First-principles data

* InGaZnO₄ in the amorphous state, O atom (of a hydroxyl; neighbours Ga at 1.89 Å (which has 4 O), Ga at 1.92 Å (4 O); H at 1.003 Å; 1.0 Å from the defect) at interstitial H (charge -1; as a hydroxyl; nearest metals Ga at 2.3 Å, In at 2.4 Å, Ga at 2.4 Å, Ga at 2.6 Å and In at 3.0 Å): DFT (r2SCAN) (remark: such values missed their lab check; a learned potential made the glass; metals trap two of the electrons, and in HSE06 such forms are almost never as stable as charge +1; includes a lasting rearrangement of the glass) ¹⁷O QCC (C_Q) 5.11 MHz, quadrupole asymmetry parameter η 0.64
* iridium cluster containing 2 atoms on alpha-cristobalite SiO₂(101), single silanol density 4.9 per nm², lowest-energy geometry found, no chemical reaction with the support: rev-vdW-DF2 (remark: the same calculation in r2SCAN+rVV10 missed its lab check; rests on an intact structure that is metastable against reacting with the surface) per-atom energy with the bulk metal as zero 4.62 eV, Eb/n relative to isolated gas-phase atoms (positive = bound) 3.08 eV